First-principles data

Task: estimate the r2SCAN+rVV10 result for a free-standing (011) slab of monoclinic (P21/c) ZrO2 with 8 cation layers (with 1 × (3 O replaced by 2 N) on each face per 38 Å² cell) (remark: not checked against measurements).
Answer: relative change in interlayer spacing from the bulk value for cation layers 1 and 2 (layer 1 at the surface, mean of the two faces) -11.8 %, relative change in interlayer spacing from the bulk value for cation layers 2 and 3 (layer 1 at the surface, mean of the two faces) 1.7 %, relative change in interlayer spacing from the bulk value for cation layers 3 and 4 (layer 1 at the surface, mean of the two faces) 0.0 % and relative change in interlayer spacing from the bulk value for cation layers 4 and 5 (layer 1 at the surface, mean of the two faces) 0.4 %

Task: estimate the r2SCAN+rVV10 result for a freestanding HfO2 membrane with (112) faces and 8 cation layers, derived from the tetragonal P42/nmc polymorph (indexed on a 3.6 × 3.6 × 5.2 Å cell, with 3 × (O replaced by NH) on each face per 36 Å² cell) (remark: not checked against measurements).
Answer: relative change in interlayer spacing from the bulk value for cation layers 1 and 2 (layer 1 at the surface, mean of the two faces) -14.4 %, relative change in interlayer spacing from the bulk value for cation layers 2 and 3 (layer 1 at the surface, mean of the two faces) 5.0 %, relative change in interlayer spacing from the bulk value for cation layers 3 and 4 (layer 1 at the surface, mean of the two faces) 1.3 % and relative change in interlayer spacing from the bulk value for cation layers 4 and 5 (layer 1 at the surface, mean of the two faces) -1.3 %

Task: estimate the r2SCAN+rVV10 result for a free-standing (111) slab of monoclinic (P21/c) Hf0.5Zr0.5O2 with 5 cation layers (Hf and Zr in alternate planes, at -3% biaxial strain, bare) (remark: this method missed its lab check).
Answer: interlayer relaxation between cation layers 1 and 2 relative to the bulk (numbered from the surface with the higher vacuum level) 0.2 %, interlayer relaxation between cation layers 2 and 3 relative to the bulk (numbered from the surface with the higher vacuum level) 1.3 %, interlayer relaxation between cation layers 3 and 4 relative to the bulk (numbered from the surface with the higher vacuum level) 1.2 % and interlayer relaxation between cation layers 4 and 5 relative to the bulk (numbered from the surface with the higher vacuum level) 0.3 %